Calculated properties

At the r2SCAN meta-GGA level, tetragonal AlGaS4Zn (I-4) shows a formation energy of -1.04 eV/atom. According to r²SCAN+rVV10 with independent particles and HSE06's gap, Mg3P8Te3 (P21/m) has a spread of the onset of absorption between polarisations of 1.04 eV, an electronic permittivity by independent particles of 7.19, a limiting solar efficiency of a film 500 nm thick of 31.5 % and an absorption coefficient at 589 nm of 4.47 per μm. According to r2SCAN meta-GGA, LuAlGeO5 (Pbam) has a net magnetic moment of 0.00 μB/atom. According to r²SCAN+rVV10, TlCu3In6SiTe13 (P1) has a lattice thermal conductivity along a at 300 K by the Boltzmann equation in r2SCAN of 0.83 W/(m K), a lattice thermal conductivity along b at 300 K by the Boltzmann equation in r2SCAN of 0.77 W/(m K), a lattice thermal conductivity along c at 300 K by the Boltzmann equation in r2SCAN of 0.73 W/(m K), a free path beyond which half of the heat is carried at 300 K by the Boltzmann equation in r2SCAN of 63.5 nm, a mean lattice thermal conductivity with one isotope of each element at 300 K by the Boltzmann equation in r2SCAN of 0.77 W/(m K) and a share of the heat-carrying phonons' scattering that is by four-phonon collisions at 300 K by the Boltzmann equation in r2SCAN of 16.0 %.